First-principles data

formula  space group  system  method  remark  result
Ga7AlP2Sb6  Cm  Ge substituting for Ga (site 4 of 7), 1 in 21  DFT-PBEsol  doubtful  total magnetic moment per cell 0.909 Bohr magnetons
HfTe  P4/nmm  -  HSE06+D3(BJ)  -  density of states within about 0.2 eV of the Fermi energy 0.517 states/eV per atom; average Fermi velocity 3.798 10⁵ m/s